First-principles data

## bare W(110) vs. a-HfO2 (6.7 OH/nm²), initial uptake of tetrakis(dimethylamido)hafnium after the inhibitor 3-hexyne (100 Pa; a full layer wherever it stays), precursor gas at 10 Pa
transition-state theory on rev-vdW-DF2//r²SCAN+rVV10 (no better than guessing on published processes) results
remark: this method missed its lab check on sticking probabilities; first steps on ideal surfaces, not a film's selectivity; one patch of a glass that a learned potential made; this approach missed its lab check on selectivity; uptake on W(110) is rough
log10 of the W(110)/HfO2 uptake rate ratio at 150 °C: -23.7
log10 of the W(110)/HfO2 uptake rate ratio at 250 °C: -21.2
log10 of the W(110)/HfO2 uptake rate ratio at 350 °C: -19.3